tetragonal AuAg15In4 in P4/mmm was studied in r²SCAN, where its cell length a equals 4.156 Å and its unit-cell parameter c equals 21.00 Å.
Within r²SCAN, Ge at the Si position (Ge_Si) in cubic LiNi2Si in Fm-3m (1/8 substitution) is found to have a cell length a of 5.502 Å, a mean dopant–neighbour distance over the 8 closest atoms of 2.426 Å and a relative variation of the volume per atom of 0.919 %.